1. ordered Ga0.875Al0.125As in F-43m, Ru_Al defect, ordered alloy: HSE (remark: spin-orbit coupling matters here, and is left out; less sure for a partly filled d or f shell) (+/0) level relative to the valence band maximum 0.67 eV, (+/0) level's depth below the conduction band minimum 0.81 eV, (0/-) level relative to the valence band maximum 1.32 eV, (0/-) level's depth below the conduction band minimum 0.16 eV
2. Al7BN8 in Cm, Sc_Al defect, chemically ordered alloy, 4b site, 4 N neighbors, mean bond length 1.90 Å: DD-RSH-CAM (remark: less sure for a partly filled d or f shell; the carriers may be the host's own; a charge may not be stable) (-/2-) level relative to the valence band maximum 5.31 eV, (-/2-) level's depth below the conduction band minimum 0.58 eV
3. monoclinic diarsenic triselenide, Pd_As defect, Wyckoff position 4e, coordinated by 3 Se at 2.42 Å on average: DD-RSH-CAM (remark: less sure for a partly filled d or f shell; a charge may not be stable) (-/2-) level relative to the valence band maximum 1.80 eV, (-/2-) level's depth below the conduction band minimum 0.36 eV, (2-/3-) level relative to the valence band maximum 1.96 eV, (2-/3-) level's depth below the conduction band minimum 0.19 eV
4. boron nitride (BN) in F-43m, (C_B–O_N) defect complex, minimum-energy configuration at every charge state: r²SCAN (remark: not checked against measurements) (0/-) level relative to the valence band maximum 4.88 eV, pressure derivative of the (0/-1) level position above the valence-band maximum 29 meV/GPa, pressure coefficient of EC − ε(0/-1) -25 meV/GPa
5. wurtzite cadmium monosulfide, Au_i defect: DD-RSH-CAM + a hydrogenic model with r²SCAN's band mass (remark: a lower state may be missing; spin-orbit coupling matters here, and is left out; less sure for a partly filled d or f shell; this method missed its lab check) (+/0) level relative to the valence band maximum 2.78 eV, (+/0) level's depth below the conduction band minimum 0.03 eV
6. an extra Ni atom in amorphous ZrO2, mean over cells' lowest sites: PBEsol on r²SCAN geometries (remark: not checked against measurements; a learned potential made the glass) (3+/2+) level relative to the valence band maximum 0.76 eV, (2+/+) level relative to the valence band maximum 1.82 eV, (+/0) level relative to the valence band maximum 2.31 eV
7. 4H-carborundum, (Si_C–N_i) defect complex, minimum-energy configuration at every charge state: HSE (remark: the pair may not be bound; its two charges lie on unlike sites or axes; not checked against measurements) (+/-) level relative to the valence band maximum 2.32 eV, pressure derivative of the (+1/-1) level position above the valence-band maximum 25 meV/GPa, pressure coefficient of EC − ε(+1/-1) -22 meV/GPa
8. zinc-blende ZnS in F-43m, vacancy of Zn, net spin 1 μB at charge -1 and 0 μB at charge -2: r²SCAN (remark: one charge is never the lowest (negative U); less sure for a partly filled level; this method missed its lab check) (-/2-) level relative to the valence band maximum 0.60 eV, (-/2-) level's depth below the conduction band minimum 2.10 eV
9. Cr substituting for Mo in free-standing monolayer MoSi2N4: dielectric-dependent range-separated hybrid r²SCAN (remark: a charge is only barely stable; such values missed their lab check) (+/0) level relative to the valence band maximum 0.13 eV, (+/0) level's depth below the conduction band minimum 2.72 eV, ε(+1/0) vs. vacuum -5.90 eV
10. fluorite calcium difluoride, Br_F defect: r²SCAN with HSE06 band edges (remark: a charge may not be stable; the host's gap may be too narrow) (+/0) level relative to the valence band maximum 2.21 eV, (+/0) level's depth below the conduction band minimum 7.24 eV
11. zirconium(IV) silicate (ZrSiO4) in I41/amd, Pt_Si defect: DD-RSH-CAM (remark: spin-orbit coupling matters here, and is left out; less sure for a partly filled d or f shell) (2+/+) level relative to the valence band maximum 1.62 eV, (2+/+) level's depth below the conduction band minimum 6.37 eV, (+/0) level relative to the valence band maximum 2.32 eV, (+/0) level's depth below the conduction band minimum 5.68 eV, (0/-) level relative to the valence band maximum 3.87 eV, (0/-) level's depth below the conduction band minimum 4.12 eV
12. As substituting for Ga in free-standing monolayer GaS: rev-vdW-DF2 (remark: such values missed their lab check) (0/-) level relative to the valence band maximum 2.13 eV, (0/-) level's depth below the conduction band minimum 0.30 eV, ε(0/-1) vs. vacuum -4.32 eV, (-/2-) level relative to the valence band maximum 2.70 eV, (-/2-) level's depth below the conduction band minimum -0.27 eV, ε(-1/-2) vs. vacuum -3.74 eV